First-principles data

[r2SCAN+rVV10 with HSE06 band edges] 2D heterostructure In2Se3-tet/PtSTe: barrier height for electrons going from PtSTe to In2Se3-tet = -0.223 eV
[r2SCAN+rVV10 with HSE06 band edges] 2D heterostructure PtS2/ZrNBr: barrier height for electrons going from ZrNBr to PtS2 = 0.165 eV
[r2SCAN+rVV10 with HSE06 band edges] PtSeS on MoTeSe: barrier height for electrons going from MoTeSe to PtSeS = -0.367 eV
[r2SCAN+rVV10 with HSE06 band edges] 2D heterostructure SnSe2/TeO2: barrier height for electrons going from TeO2 to SnSe2 = -2.080 eV